Within MACE-MPA-0 (machine-learned potential), Mg6CuGa (Amm2) is found to have a volume of 20 Å³/atom.